DFT results

Within transition-state theory on RPBE with r²SCAN+rVV10's prefactor, a single Ir adatom at a B step (with a triangular microfacet), with W in every second site of its edge, of Ir(111) (remark: the same calculation in r2SCAN+rVV10 missed its lab check on barriers; the added element's arrangement is assumed) is found to have a jump rate per path parallel to the step at its foot, 25 °C of 1.3e-07 s⁻¹, a jump rate per path parallel to the step at its foot, 100 °C of 0.00095 s⁻¹, a jump rate per path parallel to the step at its foot, 250 °C of 24 s⁻¹ and a jump rate per path parallel to the step at its foot, 400 °C of 6500 s⁻¹.

Hf(OiPr)4 adsorbed on amorphous HfO2 with 6.7 OH per nm² (coverage 0.42 per nm², intact) was studied in ωB97M-V//r²SCAN+rVV10 (remark: not checked against measurements; one small patch, and a learned potential made the glass; counts from the monomer, though the vapour can be largely dimers), where its binding energy to the surface (negative if bound) equals -3.54 eV.

Within r2SCAN, iridium in an interstitial position in diamond cubic Si (spin magnetic moments of 0 and 1 μB in charge states +1 and 0, respectively) (remark: the spin is unsure; such values missed their lab check) is found to have a relaxation energy in charge state +1, from the equilibrium geometry of charge state 0 of 0.07 eV, a Huang–Rhys factor on the q = +1 potential energy surface, starting from the q = 0 structure of 4.9, an effective harmonic phonon energy of the q = +1 potential energy curve in the +1/0 configuration coordinate diagram of 13 meV, a relaxation energy in charge state 0, from the equilibrium geometry of charge state +1 of 0.08 eV, a Huang–Rhys factor on the q = 0 potential energy surface, starting from the q = +1 structure of 5.9 and an effective harmonic phonon energy of the q = 0 potential energy curve in the +1/0 configuration coordinate diagram of 13 meV.

Within ωB97X-D3(BJ), the reactant complex of the gas-phase reaction SiCl3(CH2CH2CH3) + SiF(OH)(OSiH3)2 → SiCl2(CH2CH2CH3)(OSiF(OSiH3)2) + HCl (singlet; second reactant: a molecular model of a silanol beside a fluoride; surface modeled: silica) is found to have a hydrogen–chlorine distance for the bond that the reaction forms of 2.64 Å and a Mayer bond order (MBO) of the H–Cl bond created during the reaction of 0.03.